DFT results

## V3GeC (space group Cmcm)
DFT (r2SCAN) results
room-temperature resistivity: 51.5 micro-ohm cm

## Er3Tl (space group Pnma), (110) surface
DFT (r2SCAN) results
electron work function: 3.56 eV

## CaAgPO4 (space group Cmcm)
hybrid DFT (HSE06) results
calculated minimum direct energy gap: 4.77 eV

## MnCo2Al4 (space group P4/mmm), (312) surface
DFT (r2SCAN) results
electron work function: 4.27 eV